Computed values

- Ni21In14Sn5Sb2 [P6/mmm]: r2SCAN meta-GGA (remark: the magnetic order is undecided) net moment 0.0 μB per atom